compound, case, method, remark, result
polar orthorhombic (Pca21) ZrO2 with Gd on 6.25% of the cation sites and compensating vacancies on 1.56% of the O sites, "stress-free, one quasi-random Zr30Gd2O63 cell", HSE06, -, direction-averaged clamped-strain static permittivity 26.2; static k value along the long a-axis at fixed strain 20.9; b-axis static k value at fixed strain 26.8; static relative permittivity εr along the polar c-axis at constant strain 30.7
perovskite SrTiO3 with 1 Mg_Ti and 2 Nb_Ti substitutions in 8 formula units, "minimum-energy configuration among those sampled, fully optimized, P1 symmetry, a ≤ b ≤ c in pseudocubic notation, monodomain, clamped-cell response at 0 K", PBEsol, "the same calculation in r2SCAN+rVV10 missed its lab check; a very soft mode makes the permittivity uncertain along one axis; functionals disagree over twofold along one direction; the cell is polar, so this may be a frozen ferroelectric's response; its symmetry isn't settled; omits the quantum motion that keeps real SrTiO3 non-polar", average static dielectric constant 316; static dielectric tensor component εaa 550; b-axis static k value 310; static permittivity εc 90.4
monoclinic (P21/c) HfO2 with Yb on 12.5% of the cation sites and compensating vacancies on 3.12% of the O sites, "stress-free, one quasi-random Hf28Yb4O62 cell", HSE06, -, "direction-averaged clamped-strain static permittivity 16.3; ε_min^S (static, smallest principal value) 14.1; intermediate principal value of the clamped static dielectric tensor 16.7; maximum principal static dielectric constant, strain-clamped 18.1"
tetragonal (P42/nmc) ZrO2 with Y on 6.25% of the cation sites and Ta on 6.25% of the cation sites, "stress-free, one quasi-random Zr28Y2Ta2O64 cell", r2SCAN+rVV10, this method missed its lab check, "direction-averaged clamped-strain static permittivity 47.1; ε_min^S (static, smallest principal value) 20.5; intermediate principal value of the clamped static dielectric tensor 54.6; maximum principal static dielectric constant, strain-clamped 66.1"